La2YCo (Pnma) | DFT (r2SCAN) | median-to-maximum ratio of the plasma frequencies along the three principal axes: 0.92 | solar absorptance α_s (flat surface): 37 % | visible light transmittance of a film 200 nm thick: 0.00 % | negative of the ratio of the real to the imaginary part of the permittivity at 555 nm: 0.37 | 555 nm reflectivity: 62 % | ΔR between polarizations at 555 nm: 4 points
La2Rh2Sn (C2/c) | DFT (r2SCAN) | median-to-maximum ratio of the plasma frequencies along the three principal axes: 0.85 | solar absorptance α_s (flat surface): 46 % | visible light transmittance of a film 10 nm thick: 24 % | negative of the ratio of the real to the imaginary part of the permittivity at 800 nm: 0.00 | 800 nm reflectivity: 55 % | ΔR between polarizations at 800 nm: 9 points
palladium telluride (Pd20Te7) (R-3, rhombohedral) | DFT (r2SCAN) | median-to-maximum ratio of the plasma frequencies along the three principal axes: 0.82 | solar absorptance α_s (flat surface): 43 % | visible light transmittance of a film 10 nm thick: 28 % | negative of the ratio of the real to the imaginary part of the permittivity at 800 nm: 0.154 | 800 nm reflectivity: 59 % | ΔR between polarizations at 800 nm: 2 points
Hf5C4N (Immm, orthorhombic) | DFT (r2SCAN) | median-to-maximum ratio of the plasma frequencies along the three principal axes: 0.91 | solar absorptance α_s (flat surface): 56 % | visible light transmittance of a film 200 nm thick: 0.00 % | negative of the ratio of the real to the imaginary part of the permittivity at 555 nm: 0.00 | 555 nm reflectivity: 37 % | ΔR between polarizations at 555 nm: 4 points
titanium telluride (Ti3Te2) (I4/mmm, tetragonal) | r2SCAN+rVV10 | median-to-maximum ratio of the plasma frequencies along the three principal axes: 0.99 | solar absorptance α_s (flat surface): 54 % | visible light transmittance of a film 10 nm thick: 31 % | negative of the ratio of the real to the imaginary part of the permittivity at 633 nm: 0.00 | 633 nm reflectivity: 48 % | ΔR between polarizations at 633 nm: 14 points
Ta-W compound TaW7 (P4/mmm, tetragonal) | r2SCAN+rVV10 | median-to-maximum ratio of the plasma frequencies along the three principal axes: 1 | solar absorptance α_s (flat surface): 38 % | visible light transmittance of a film 10 nm thick: 19 % | negative of the ratio of the real to the imaginary part of the permittivity at 1064 nm: 0.22 | 1064 nm reflectivity: 65 % | ΔR between polarizations at 1064 nm: 3 points
Sc2GeN (P63/mmc, hexagonal) | DFT (r2SCAN) | median-to-maximum ratio of the plasma frequencies along the three principal axes: 1 | solar absorptance α_s (flat surface): 45 % | visible light transmittance of a film 10 nm thick: 34 % | negative of the ratio of the real to the imaginary part of the permittivity at 633 nm: 0.15 | 633 nm reflectivity: 53 % | ΔR between polarizations at 633 nm: 31 points
Y-Cu-Ga compound Y3Cu2Ga7 (Cmmm, orthorhombic) | DFT (r2SCAN) | median-to-maximum ratio of the plasma frequencies along the three principal axes: 0.93 | solar absorptance α_s (flat surface): 38 % | visible light transmittance of a film 10 nm thick: 25 % | negative of the ratio of the real to the imaginary part of the permittivity at 633 nm: 0.22 | 633 nm reflectivity: 58 % | ΔR between polarizations at 633 nm: 7 points
scandium gallium telluride (Sc4GaTe3) (P2/c, monoclinic) | r2SCAN+rVV10 | median-to-maximum ratio of the plasma frequencies along the three principal axes: 0.96 | solar absorptance α_s (flat surface): 58 % | visible light transmittance of a film 10 nm thick: 42 % | negative of the ratio of the real to the imaginary part of the permittivity at 633 nm: 0.00 | 633 nm reflectivity: 39 % | ΔR between polarizations at 633 nm: 5 points
TiNiP2 (P63/mmc) | DFT (r2SCAN) | median-to-maximum ratio of the plasma frequencies along the three principal axes: 0.84 | solar absorptance α_s (flat surface): 45 % | visible light transmittance of a film 200 nm thick: 0.00 % | negative of the ratio of the real to the imaginary part of the permittivity at 555 nm: 0.00 | 555 nm reflectivity: 44 % | ΔR between polarizations at 555 nm: 8 points
titanium chromium arsenide (TiCrAs) (P-62m, hexagonal) | DFT (r2SCAN) | median-to-maximum ratio of the plasma frequencies along the three principal axes: 0.63 | solar absorptance α_s (flat surface): 46 % | visible light transmittance of a film 200 nm thick: 0.00 % | negative of the ratio of the real to the imaginary part of the permittivity at 555 nm: 0.00 | 555 nm reflectivity: 54 % | ΔR between polarizations at 555 nm: 5 points
Ba3Al5 (P63/mmc) | DFT (r2SCAN) | median-to-maximum ratio of the plasma frequencies along the three principal axes: 0.85 | solar absorptance α_s (flat surface): 46 % | visible light transmittance of a film 10 nm thick: 25 % | negative of the ratio of the real to the imaginary part of the permittivity at 800 nm: 0.00 | 800 nm reflectivity: 52 % | ΔR between polarizations at 800 nm: 1 points